β-Ga₂O₃, N_O, charge-state-specific ground-state geometry by r2SCAN (remark: the supercell may bias an open shell's anisotropy; not checked against measurements) -> slope of the formation energy with tensile biaxial strain in the (001) plane (charge 0) -65 meV/%, slope of the formation energy with tensile strain under uniaxial stress along [100] (charge 0) -18 meV/%